Formula, Symmetry, Functional, Result
AgAuSnS2Te, "Cc, monoclinic", DFT (PBEsol), mean distance from Ag to its 4 nearest neighbours 2.630 Å; mean distance from Au to its 4 nearest neighbours 2.658 Å
CuAgIn2Sn2Se8, "Imm2, orthorhombic", HSE06 hybrid DFT, mean distance from Ag to its 4 nearest neighbours 2.597 Å
Au2CuAgS8, "P2, monoclinic", HSE06 hybrid DFT, mean distance from Ag to its 4 nearest neighbours 2.552 Å; mean distance from Cu to its 4 nearest neighbours 2.425 Å